Computed values

Crystal & Space group & Functional & Remark & Formation energy [eV atom⁻¹] \\
\hline
Si2P2O & Cmc21 & PBE & doubtful: it includes the strain energy of another functional's geometry & -0.79 \\
Ca2BiTaO6 & I4/m & PBE & - & -2.46 \\
ordered AlAs0.5Sb0.5 & R3m & revPBE+D3(BJ) & - & -0.14 \\
GeTiO3 & R-3 & MACE-MPA-0 (machine-learned potential) & - & -2.43 \\
ScInAlN3 & P3m1 & MS2 & doubtful: it includes the strain energy of another functional's geometry & -0.95 \\
AuCu2I3 & P3m1 & PET-OMAD-S (machine-learned potential) & - & -0.15 \\
Mn2FeNi & P4/mmm & MACE-MPA-0 (machine-learned potential) & - & 0.03 \\
HfTiTaN3 & P3m1 & WC & - & -1.87 \\
KAu2Br3 & Cmcm & LDA & doubtful: it includes the strain energy of another functional's geometry & -0.61 \\
Ni6BGa2 & P-62m & r2SCAN & - & -0.29 \\
Pb3ZrO5 & I4/mcm & PBEsol & - & -1.70 \\
AgB4Ge & Pmmm & PBE & - & 0.55 \\
NaLiLa2Se4 & P4/mmm & PBE & - & -1.67 \\
HfZrCN & R3m & r2SCAN & doubtful: it includes the strain energy of another functional's geometry & -1.62 \\
V4InO10 & C2/m & PBE+U & - & -2.20 \\
K3RbNa4S4 & P-43m & PBE & doubtful: it includes the strain energy of another functional's geometry & -0.98 \\